Relaxed structures from a DFT study of these cases:
- a Ga dangling bond (backed by three N) with added SH near the interface of SiO2 on the polar faces of GaN
- a Ga dangling bond (backed by three N) near the interface of SiO2 on the polar faces of GaN

They can include metastable forms and reference structures, such as a clean host or a free molecule. Learned potentials proposed many of the starting structures, and made any amorphous part.

A periodic cell (Ga79H6N75O73SSi33), relaxed in r2SCAN:
267
Lattice="11.4786 0 0 -0.4415 11.4701 0 0.483 -0.349 25.1699" pbc="T T T"
N 2.275 8.852 0.433
N 8.436 7.205 0.508
N 4.567 11.109 0.599
N 9.351 4.183 0.696
N 6.223 4.881 0.742
N 3.197 5.735 0.708
N 0.091 6.481 0.707
N 5.388 8.009 0.679
N 1.854 0.456 0.847
N 0.98 3.468 0.844
N 10.681 9.562 0.821
N 7.694 10.351 0.833
N 10.285 1.189 0.903
N 7.166 1.924 0.894
N 4.078 2.724 0.965
Ga 4.046 9.344 1.213
Ga 3.688 0.881 1.34
Ga 7.986 5.434 1.264
Ga 1.852 7.061 1.258
Ga 10.226 7.734 1.25
Ga 7.171 8.547 1.322
Ga 0.998 10.087 1.319
Ga 6.73 0.11 1.38
Ga 8.945 2.43 1.432
Ga 2.732 3.998 1.432
Ga 11.093 4.739 1.355
Ga 4.97 6.202 1.367
Ga 0.534 1.703 1.499
Ga 5.849 3.185 1.522
Ga 9.425 10.888 1.488
N 1.861 7.04 3.243
N 10.214 7.77 3.238
N 4.054 9.311 3.213
N 6.714 0.115 3.339
N 3.641 0.886 3.324
N 11.109 4.718 3.314
N 8.02 5.491 3.253
N 4.948 6.251 3.307
N 7.152 8.532 3.274
N 0.984 10.065 3.279
N 0.547 1.673 3.418
N 8.913 2.431 3.384
N 5.829 3.187 3.435
N 2.729 3.974 3.364
N 9.38 10.84 3.41
Ga 3.179 5.765 3.945
Ga 0.081 6.517 3.899
Ga 8.468 7.256 3.93
Ga 5.374 8.043 3.917
Ga 2.311 8.808 3.925
Ga 10.703 9.534 3.94
Ga 1.876 0.372 3.962
Ga 10.25 1.164 4.018
Ga 7.15 1.894 4.005
Ga 4.044 2.674 3.998
Ga 0.963 3.47 3.994
Ga 9.336 4.234 3.955
Ga 6.275 4.992 3.978
Ga 7.597 10.311 3.966
Ga 4.505 11.074 3.953
N 1.854 0.37 5.916
N 7.125 1.903 5.94
N 0.957 3.452 5.926
N 9.325 4.231 5.905
N 6.254 4.991 5.925
N 3.185 5.749 5.893
N 0.081 6.51 5.873
N 8.458 7.267 5.892
N 5.378 8.037 5.89
N 2.306 8.814 5.889
N 10.703 9.545 5.893
N 7.59 10.313 5.921
N 4.501 11.079 5.918
N 10.243 1.15 5.964
N 4.031 2.682 5.951
Ga 8.892 2.436 6.527
Ga 11.101 4.716 6.522
Ga 1.862 7.022 6.498
Ga 10.222 7.78 6.529
Ga 9.37 10.806 6.539
Ga 6.708 0.117 6.567
Ga 3.61 0.881 6.557
Ga 0.551 1.661 6.559
Ga 5.811 3.204 6.556
Ga 2.708 3.983 6.562
Ga 8.005 5.497 6.579
Ga 4.936 6.262 6.576
Ga 7.138 8.537 6.562
Ga 4.068 9.301 6.567
Ga 0.97 10.069 6.564
N 1.878 7.019 8.427
N 6.711 0.12 8.526
N 3.6 0.885 8.512
N 0.558 1.652 8.515
N 8.868 2.427 8.452
N 5.792 3.209 8.505
N 2.674 3.994 8.51
N 11.087 4.688 8.464
N 7.976 5.49 8.537
N 4.934 6.26 8.546
N 10.204 7.782 8.485
N 7.136 8.544 8.524
N 4.075 9.301 8.541
N 0.965 10.075 8.541
N 9.386 10.789 8.49
Ga 10.219 1.153 9.006
Ga 0.1 6.497 8.977
Ga 7.113 1.929 9.133
Ga 4.003 2.709 9.083
Ga 9.31 4.196 9.107
Ga 2.283 8.775 9.119
Ga 4.496 11.109 9.138
Ga 1.859 0.38 9.218
Ga 0.927 3.44 9.185
Ga 6.213 4.966 9.239
Ga 3.164 5.756 9.195
Ga 8.441 7.265 9.18
Ga 5.403 8.02 9.216
Ga 10.701 9.524 9.2
Ga 7.623 10.323 9.161
N 0.149 6.492 10.841
N 10.185 1.159 10.882
N 3.936 2.74 10.974
N 9.278 4.17 11.035
N 7.073 1.934 11.081
N 3.169 5.757 11.142
N 8.412 7.254 11.148
N 2.305 8.766 11.059
N 7.691 10.352 11.106
N 4.483 11.124 11.134
N 0.85 3.411 11.214
N 6.157 4.936 11.242
N 5.42 8.052 11.24
N 1.882 0.391 11.258
N 10.751 9.463 11.265
Ga 4.042 9.321 11.524
Ga 11.026 4.805 11.57
Ga 10.251 7.567 11.626
Ga 6.753 0.141 11.705
Ga 3.695 1.021 11.747
Ga 0.387 1.549 11.7
Ga 8.872 2.39 11.652
Ga 5.677 3.103 11.747
Ga 1.807 6.987 11.728
Ga 9.492 10.887 11.666
Ga 2.661 3.977 11.821
Ga 7.961 5.424 11.775
Ga 7.212 8.614 11.89
Ga 1.075 10.03 11.911
Ga 4.887 6.26 11.968
O 10.319 5.995 12.9
O 10.993 0.322 13.158
O 4.892 2.058 13.243
H 2.693 3.934 13.349
O 8.982 2.008 13.423
O 6.692 -0.114 13.462
O 8.019 5.23 13.582
O 1.851 9.889 13.556
O 7.436 8.977 13.674
O 4.892 6.401 13.791
H 0.293 7.786 13.77
S 1.265 6.865 13.89
Si 9.882 0.955 14.239
Si 9.463 5.54 14.209
Si 7.126 10.397 14.408
Si 4.998 2.438 14.847
O 8.563 11.15 14.751
O 6.081 3.662 14.914
O 10.126 4.254 14.906
O 3.547 8.246 15.036
Si 2.578 9.549 14.957
O 3.604 10.799 15.099
Si 4.15 6.744 15.186
O 9.597 6.82 15.205
O 10.704 1.728 15.402
O 3.54 2.911 15.368
O 3.071 5.53 15.457
O 1.036 3.664 15.63
O 6.189 10.289 15.738
O 5.544 1.269 15.815
Si 10.965 3.268 15.874
Si 2.576 4.071 15.961
O 7.472 5.778 16.094
Si 4.851 11.151 16.061
Si 6.837 4.268 16.212
O 1.55 9.501 16.201
Si 8.585 6.931 16.452
O 5.032 6.821 16.579
O 7.959 3.227 16.724
O 8.244 8.507 16.672
O 10.56 9.854 16.872
O 10.434 3.381 17.417
O 5.706 4.418 17.37
Si 0.578 9.572 17.471
Si 9.081 9.629 17.511
O 2.636 4.084 17.555
O 4.39 10.832 17.574
O 8.178 10.958 17.714
Si 5.397 5.929 17.899
O 9.231 6.477 17.866
Si 8.928 3.186 18.035
O 0.611 8.167 18.302
O 1.04 10.784 18.468
O 6.721 6.406 18.745
O 8.741 1.807 18.84
Si 2.826 4.877 18.931
O 4.135 5.843 18.897
Si 8.128 0.326 19.032
O 9.428 9.156 19.027
Si 5.009 -0.153 19.104
O 8.482 4.351 19.08
Si 8.266 5.959 19.072
O 6.542 0.335 19.234
O 1.547 5.819 19.232
O 4.101 1.171 19.346
Si 1.083 7.32 19.609
Si 1.299 -0.128 19.99
O 3.017 3.686 19.986
O 4.161 10.05 20.061
O 1.697 1.431 20.19
O 2.355 8.087 20.243
Si 3.181 2.117 20.296
Si 9.533 10.082 20.362
O 8.267 11.077 20.372
O 10.808 11.067 20.414
O 8.728 6.601 20.47
O 11.337 7.148 20.681
Si 2.961 9.408 20.958
O 1.799 10.532 21.02
Si 9.871 7.362 21.326
O 9.589 8.95 21.499
O 3.923 2.19 21.725
O 5.348 0.038 22.334
O 3.262 8.959 22.499
Si 4.819 1.463 22.831
O 9.709 6.755 22.851
O 5.744 8.947 23.395
O 4.911 4.465 23.497
O 11.058 4.562 23.54
O 2.314 5.034 23.548
O 1.126 7.632 23.488
O 6.03 2.227 23.601
O 9.753 2.217 23.612
O 8.351 4.41 23.62
O 6.979 6.558 23.643
O 1.106 1.19 23.726
O 7.773 -0.252 23.797
O 4.272 6.901 23.789
O 8.327 8.632 23.807
Si 2.273 8.701 23.778
Ga 5.587 10.683 23.778
O 9.899 10.652 23.82
Ga 0.747 5.887 23.916
Si 8.534 7.048 23.933
O 1.594 10.188 23.864
O 3.691 0.991 23.97
Si 9.774 3.757 24.04
Ga 6.592 3.999 23.965
Ga 10.84 0.892 24.1
Si 3.763 5.375 24.078
Si 5.732 7.547 24.076
Si 8.432 10.165 24.232
Si 2.284 0.263 24.256
H 7.616 1.544 25.038
H 1.472 3.063 24.99
H 11.112 9.335 24.975
H 4.648 2.405 25.121

A periodic cell (Ga79H6N75O73SSi33, charge +1, net moment 1 μB), relaxed in r2SCAN:
267
Lattice="11.4786 0 0 -0.4415 11.4701 0 0.483 -0.349 25.1699" pbc="T T T"
N 2.281 8.866 0.442
N 8.444 7.222 0.51
N 4.577 11.126 0.597
N 9.36 4.202 0.703
N 6.23 4.901 0.747
N 3.203 5.754 0.718
N 0.098 6.499 0.717
N 5.395 8.027 0.685
N 0.99 3.49 0.85
N 10.692 9.581 0.828
N 7.704 10.364 0.834
N 1.869 0.478 0.851
N 10.295 1.206 0.907
N 7.175 1.943 0.894
N 4.088 2.745 0.966
Ga 10.234 7.754 1.25
Ga 4.054 9.363 1.212
Ga 3.703 0.902 1.335
Ga 7.994 5.453 1.263
Ga 1.859 7.079 1.262
Ga 7.18 8.563 1.321
Ga 1.008 10.108 1.32
Ga 6.741 0.128 1.37
Ga 8.954 2.449 1.427
Ga 2.742 4.018 1.436
Ga 11.101 4.759 1.359
Ga 4.977 6.221 1.37
Ga 0.545 1.725 1.494
Ga 5.86 3.205 1.52
Ga 9.434 10.906 1.486
N 10.227 7.796 3.246
N 4.067 9.336 3.22
N 6.727 0.14 3.337
N 3.659 0.913 3.324
N 11.122 4.746 3.322
N 8.033 5.519 3.259
N 4.959 6.277 3.316
N 1.873 7.066 3.252
N 7.164 8.556 3.279
N 0.999 10.089 3.286
N 0.561 1.701 3.417
N 8.925 2.46 3.384
N 5.844 3.214 3.437
N 2.744 4.001 3.373
N 9.392 10.864 3.414
Ga 1.893 0.401 3.948
Ga 3.19 5.794 3.948
Ga 0.095 6.545 3.899
Ga 8.482 7.283 3.931
Ga 5.387 8.069 3.917
Ga 2.325 8.832 3.926
Ga 10.717 9.561 3.938
Ga 4.52 11.1 3.948
Ga 10.263 1.193 4.005
Ga 7.164 1.919 3.998
Ga 4.061 2.701 3.993
Ga 0.976 3.498 3.99
Ga 9.349 4.262 3.952
Ga 6.288 5.019 3.975
Ga 7.608 10.336 3.958
N 1.877 0.405 5.907
N 7.143 1.935 5.939
N 0.974 3.487 5.928
N 9.343 4.267 5.91
N 6.271 5.025 5.931
N 3.197 5.789 5.906
N 0.098 6.546 5.885
N 8.477 7.302 5.905
N 5.395 8.068 5.901
N 2.325 8.839 5.9
N 10.72 9.579 5.903
N 7.602 10.345 5.92
N 4.519 11.108 5.923
N 10.258 1.187 5.954
N 4.054 2.717 5.951
Ga 3.631 0.917 6.545
Ga 0.568 1.69 6.537
Ga 8.909 2.471 6.516
Ga 2.73 4.016 6.549
Ga 11.12 4.753 6.517
Ga 1.871 7.054 6.516
Ga 10.242 7.812 6.529
Ga 0.997 10.107 6.543
Ga 9.38 10.848 6.516
Ga 6.726 0.152 6.561
Ga 5.834 3.236 6.552
Ga 8.023 5.529 6.574
Ga 4.952 6.292 6.575
Ga 7.154 8.572 6.556
Ga 4.086 9.333 6.566
N 8.888 2.472 8.446
N 6.734 0.161 8.529
N 3.63 0.93 8.506
N 0.579 1.68 8.494
N 5.825 3.249 8.509
N 2.704 4.035 8.499
N 11.114 4.733 8.47
N 8 5.53 8.546
N 1.876 7.057 8.472
N 10.229 7.829 8.513
N 7.153 8.583 8.534
N 1.005 10.125 8.526
N 9.391 10.847 8.472
N 4.949 6.291 8.56
N 4.093 9.336 8.557
Ga 10.239 1.206 8.99
Ga 0.103 6.522 9.013
Ga 7.144 1.968 9.136
Ga 4.035 2.752 9.068
Ga 0.96 3.465 9.145
Ga 9.34 4.232 9.101
Ga 2.301 8.824 9.123
Ga 10.727 9.617 9.127
Ga 4.521 11.154 9.129
Ga 1.892 0.43 9.198
Ga 6.24 5.002 9.239
Ga 3.179 5.788 9.192
Ga 8.453 7.303 9.16
Ga 5.421 8.05 9.21
Ga 7.64 10.366 9.159
N 10.207 1.225 10.871
N 0.092 6.525 10.934
N 3.98 2.799 10.961
N 9.322 4.214 11.026
N 7.111 1.976 11.096
N 0.902 3.423 11.134
N 2.32 8.821 11.094
N 7.714 10.389 11.113
N 4.511 11.168 11.127
N 3.159 5.803 11.164
N 8.459 7.305 11.176
N 5.44 8.073 11.246
N 10.79 9.597 11.178
N 1.928 0.448 11.253
N 6.204 4.988 11.265
Ga 10.264 7.792 11.425
Ga 4.086 9.364 11.495
Ga 11.073 4.755 11.594
Ga 6.776 0.183 11.717
Ga 3.738 1.082 11.743
Ga 0.421 1.593 11.664
Ga 8.904 2.439 11.679
Ga 5.713 3.146 11.743
Ga 1.808 7.044 11.694
Ga 9.501 10.967 11.65
Ga 2.672 3.991 11.8
Ga 8.024 5.461 11.761
Ga 7.222 8.657 11.9
Ga 1.087 10.121 11.902
Ga 4.901 6.285 11.968
O 11.017 0.322 13.137
O 4.886 2.064 13.22
H 2.624 3.938 13.326
O 9.061 2.033 13.447
O 11.009 5.275 13.351
O 6.695 -0.09 13.472
O 8.34 5.223 13.51
O 1.639 9.901 13.624
O 7.372 8.966 13.688
O 4.834 6.304 13.8
S 0.826 7.256 13.791
Si 9.916 0.924 14.248
Si 9.708 5.307 14.329
Si 7.115 10.401 14.412
H 1.484 6.278 14.488
O 8.573 11.117 14.707
Si 4.984 2.437 14.828
O 3.246 8.078 14.833
O 6.133 3.6 14.902
Si 2.488 9.53 14.942
O 3.658 10.64 14.987
Si 4.016 6.667 15.139
O 9.742 6.681 15.219
O 3.52 2.959 15.301
O 9.901 4.08 15.332
O 2.813 5.528 15.345
O 10.723 1.589 15.481
O 5.427 1.23 15.793
O 0.953 3.575 15.764
O 6.194 10.304 15.756
Si 2.5 4.027 15.957
O 7.483 5.74 16.028
Si 4.809 11.104 16.034
Si 10.909 3.088 16.088
Si 6.854 4.231 16.22
O 1.597 9.514 16.272
Si 8.652 6.841 16.41
O 4.854 6.778 16.542
O 8.323 8.428 16.615
O 7.891 3.165 16.844
O 10.575 9.837 16.863
O 5.659 4.426 17.304
O 2.728 4.108 17.52
Si 0.572 9.564 17.508
Si 9.098 9.573 17.493
O 4.261 10.782 17.515
O 10.401 3.11 17.638
O 8.178 10.894 17.712
Si 5.35 5.917 17.868
O 9.225 6.371 17.852
Si 8.843 3.085 18.167
O 0.605 8.146 18.312
O 1.012 10.778 18.503
O 6.702 6.398 18.662
Si 2.829 4.858 18.933
O 4.14 5.822 18.929
Si 8.048 0.203 19.043
O 8.573 1.723 18.966
O 9.444 9.098 19.009
Si 4.907 -0.223 19.058
Si 8.229 5.921 19.061
O 6.461 0.164 19.169
O 8.424 4.31 19.153
O 1.528 5.78 19.179
O 4.055 1.136 19.313
Si 1.049 7.263 19.607
Si 1.238 -0.155 20.03
O 2.969 3.641 19.958
O 4.04 10.006 20.028
O 1.684 1.385 20.255
Si 3.164 2.081 20.296
O 2.31 8.003 20.286
O 8.668 6.604 20.447
Si 9.503 10.028 20.35
O 8.173 10.933 20.373
O 10.723 11.084 20.393
O 11.295 7.05 20.654
Si 2.884 9.354 20.969
O 1.685 10.438 21.05
Si 9.842 7.314 21.31
O 9.62 8.908 21.489
O 3.952 2.19 21.696
O 5.35 0.039 22.325
O 3.249 8.946 22.504
Si 4.834 1.47 22.82
O 9.681 6.724 22.837
O 5.746 8.956 23.395
O 4.908 4.465 23.511
O 11.066 4.572 23.548
O 1.108 7.652 23.508
O 6.044 2.234 23.591
O 9.756 2.228 23.625
O 8.355 4.42 23.632
O 2.317 5.05 23.557
O 1.114 1.205 23.731
O 6.977 6.566 23.653
O 7.781 -0.243 23.799
O 4.276 6.91 23.797
O 8.341 8.639 23.801
Si 2.267 8.711 23.792
Ga 5.597 10.693 23.769
O 9.91 10.662 23.821
Ga 0.749 5.9 23.922
Si 8.533 7.053 23.933
O 1.607 10.205 23.879
O 3.7 1.014 23.961
Si 9.78 3.77 24.046
Ga 6.596 4.009 23.964
Ga 10.848 0.903 24.098
Si 3.767 5.387 24.087
Si 5.734 7.559 24.081
Si 8.442 10.172 24.229
Si 2.296 0.283 24.258
H 7.626 1.565 25.037
H 1.483 3.09 24.995
H 11.122 9.353 24.98
H 4.652 2.428 25.121

A periodic cell (Ga79H6N75O73SSi33, charge +2), relaxed in r2SCAN:
267
Lattice="11.4786 0 0 -0.4415 11.4701 0 0.483 -0.349 25.1699" pbc="T T T"
N 2.288 8.869 0.442
N 8.448 7.226 0.518
N 4.583 11.132 0.602
N 9.368 4.207 0.708
N 3.208 5.757 0.724
N 0.104 6.504 0.723
N 5.399 8.033 0.69
N 6.236 4.906 0.751
N 10.699 9.586 0.831
N 7.712 10.371 0.842
N 1.877 0.484 0.852
N 10.303 1.211 0.911
N 7.183 1.949 0.897
N 0.997 3.496 0.854
N 4.095 2.75 0.969
Ga 4.06 9.369 1.21
Ga 3.71 0.907 1.335
Ga 8 5.456 1.265
Ga 1.866 7.084 1.262
Ga 10.241 7.759 1.25
Ga 7.185 8.569 1.322
Ga 1.017 10.114 1.316
Ga 6.748 0.135 1.37
Ga 8.962 2.455 1.427
Ga 2.749 4.023 1.439
Ga 11.108 4.764 1.361
Ga 4.983 6.226 1.37
Ga 0.553 1.73 1.493
Ga 5.866 3.21 1.52
Ga 9.443 10.912 1.488
N 4.074 9.344 3.223
N 6.735 0.149 3.34
N 3.667 0.92 3.329
N 11.131 4.754 3.329
N 8.042 5.525 3.265
N 4.967 6.283 3.32
N 1.88 7.073 3.258
N 10.235 7.804 3.253
N 7.171 8.562 3.284
N 1.007 10.097 3.288
N 0.57 1.709 3.421
N 8.934 2.467 3.389
N 5.852 3.22 3.441
N 2.751 4.008 3.38
N 9.402 10.873 3.42
Ga 1.901 0.408 3.945
Ga 3.197 5.801 3.947
Ga 0.104 6.552 3.898
Ga 8.49 7.29 3.928
Ga 5.394 8.077 3.912
Ga 2.333 8.84 3.923
Ga 10.726 9.569 3.936
Ga 4.528 11.107 3.946
Ga 10.272 1.202 4.003
Ga 7.173 1.927 3.995
Ga 4.069 2.707 3.991
Ga 0.984 3.504 3.991
Ga 9.358 4.268 3.952
Ga 6.296 5.025 3.971
Ga 7.616 10.345 3.951
N 1.885 0.415 5.91
N 7.155 1.945 5.943
N 0.983 3.495 5.937
N 9.356 4.276 5.918
N 6.282 5.033 5.933
N 3.207 5.798 5.912
N 0.108 6.555 5.896
N 8.487 7.31 5.912
N 5.401 8.077 5.902
N 2.333 8.847 5.904
N 10.73 9.59 5.909
N 7.611 10.356 5.918
N 4.527 11.117 5.927
N 10.269 1.2 5.959
N 4.064 2.725 5.956
Ga 3.639 0.926 6.541
Ga 0.578 1.698 6.536
Ga 8.919 2.481 6.514
Ga 5.844 3.244 6.546
Ga 2.741 4.023 6.542
Ga 11.131 4.761 6.517
Ga 1.884 7.065 6.513
Ga 10.252 7.824 6.521
Ga 7.16 8.584 6.542
Ga 1.009 10.117 6.538
Ga 9.387 10.861 6.506
Ga 6.735 0.161 6.553
Ga 8.033 5.535 6.566
Ga 4.964 6.301 6.566
Ga 4.093 9.341 6.561
N 6.744 0.172 8.525
N 3.637 0.939 8.509
N 0.592 1.691 8.507
N 8.9 2.487 8.454
N 5.837 3.258 8.512
N 2.716 4.042 8.502
N 11.129 4.746 8.489
N 1.891 7.068 8.484
N 10.241 7.844 8.522
N 7.157 8.599 8.524
N 1.021 10.135 8.531
N 9.398 10.866 8.467
N 8.013 5.533 8.551
N 4.965 6.299 8.559
N 4.098 9.344 8.564
Ga 10.249 1.219 8.991
Ga 0.117 6.541 8.997
Ga 7.154 1.975 9.129
Ga 4.048 2.758 9.058
Ga 0.979 3.472 9.14
Ga 9.352 4.24 9.098
Ga 8.451 7.317 9.128
Ga 2.312 8.837 9.129
Ga 10.737 9.645 9.105
Ga 7.648 10.379 9.146
Ga 4.532 11.164 9.117
Ga 1.904 0.438 9.201
Ga 6.25 5.009 9.229
Ga 3.198 5.792 9.179
Ga 5.431 8.06 9.199
N 10.219 1.245 10.876
N 0.097 6.56 10.946
N 3.993 2.806 10.955
N 7.126 1.984 11.097
N 9.352 4.232 11.054
N 8.458 7.322 11.142
N 2.328 8.824 11.129
N 7.722 10.401 11.104
N 4.519 11.177 11.114
N 0.917 3.442 11.165
N 3.182 5.802 11.159
N 5.45 8.08 11.242
N 10.794 9.628 11.158
N 1.935 0.45 11.279
N 6.224 4.996 11.279
Ga 10.246 7.842 11.348
Ga 11.101 4.787 11.529
Ga 4.105 9.377 11.489
Ga 9.5 10.983 11.645
Ga 6.782 0.187 11.713
Ga 3.75 1.085 11.733
Ga 0.429 1.596 11.677
Ga 8.914 2.441 11.687
Ga 5.727 3.148 11.731
Ga 8.039 5.494 11.727
Ga 1.833 7.041 11.662
Ga 2.707 3.994 11.799
Ga 7.229 8.671 11.883
Ga 1.075 10.119 11.928
Ga 4.918 6.301 11.961
O 10.994 0.327 13.149
O 4.899 2.043 13.199
H 2.661 3.931 13.329
O 11.135 5.599 13.408
O 6.668 -0.165 13.454
O 9.029 2.03 13.458
O 8.484 5.322 13.465
O 7.417 8.928 13.674
O 1.473 9.776 13.664
O 4.826 6.344 13.804
S 0.837 6.767 13.85
Si 9.882 0.914 14.255
Si 9.735 5.428 14.407
Si 7.109 10.351 14.404
H 1.748 5.899 14.539
O 8.542 11.108 14.713
Si 5.008 2.369 14.811
O 2.978 7.9 14.788
O 6.133 3.561 14.894
Si 2.38 9.445 14.942
O 3.649 10.449 14.95
Si 3.981 6.637 15.137
O 10.04 4.109 15.22
O 3.544 2.855 15.327
O 2.855 5.404 15.342
O 9.765 6.757 15.313
O 10.673 1.581 15.5
O 5.423 1.118 15.721
O 6.172 10.211 15.732
O 0.988 3.492 15.768
Si 2.537 3.909 15.999
O 7.488 5.758 15.972
Si 4.779 10.999 15.998
Si 10.923 3.071 16.085
Si 6.84 4.253 16.193
O 1.569 9.502 16.312
O 4.793 6.808 16.541
Si 8.605 6.883 16.454
O 8.26 8.456 16.641
O 7.913 3.221 16.805
O 10.536 9.835 16.856
O 5.635 4.461 17.256
Si 0.521 9.559 17.53
Si 9.059 9.604 17.501
O 4.226 10.75 17.488
O 10.382 3.168 17.614
O 2.733 4.056 17.553
O 8.141 10.924 17.698
Si 5.308 5.933 17.866
O 9.178 6.385 17.876
Si 8.825 3.114 18.157
O 0.55 8.134 18.317
O 0.952 10.775 18.52
O 6.664 6.411 18.646
O 8.543 1.745 18.931
O 4.108 5.809 18.926
Si 4.866 -0.223 19.03
Si 8.007 0.226 19.03
Si 2.797 4.842 18.957
O 9.408 9.13 19.013
O 6.418 0.183 19.135
Si 8.184 5.931 19.086
O 8.381 4.321 19.153
O 1.495 5.771 19.16
O 4.009 1.137 19.271
Si 1.015 7.255 19.608
O 2.929 3.638 19.991
O 4 10.015 20.009
Si 1.2 -0.161 20.054
O 1.667 1.372 20.28
Si 3.147 2.069 20.3
O 2.288 7.991 20.266
Si 9.46 10.052 20.363
O 8.131 10.963 20.363
O 10.683 11.104 20.422
O 8.623 6.616 20.465
O 11.26 7.048 20.653
Si 2.857 9.343 20.959
O 1.644 10.409 21.053
Si 9.812 7.324 21.318
O 9.577 8.918 21.487
O 3.976 2.174 21.672
O 5.354 0.033 22.329
O 3.242 8.931 22.485
Si 4.846 1.468 22.817
O 9.673 6.731 22.84
O 5.74 8.958 23.397
O 4.91 4.463 23.517
O 11.068 4.582 23.55
O 1.106 7.657 23.512
O 6.055 2.237 23.583
O 9.761 2.233 23.63
O 8.36 4.426 23.639
O 2.32 5.052 23.563
O 1.119 1.206 23.732
O 6.975 6.567 23.659
O 7.787 -0.24 23.806
O 4.277 6.912 23.802
O 8.336 8.642 23.815
Si 2.274 8.71 23.788
Ga 5.604 10.694 23.773
O 9.916 10.662 23.826
Ga 0.753 5.905 23.927
Si 8.529 7.055 23.943
O 1.63 10.21 23.878
O 3.704 1.03 23.957
Si 9.786 3.775 24.049
Ga 6.6 4.011 23.964
Ga 10.853 0.905 24.099
Si 3.77 5.388 24.092
Si 5.734 7.562 24.084
Si 8.448 10.175 24.237
Si 2.307 0.29 24.258
H 7.635 1.572 25.039
H 1.491 3.099 24.999
H 11.127 9.358 24.984
H 4.655 2.434 25.123
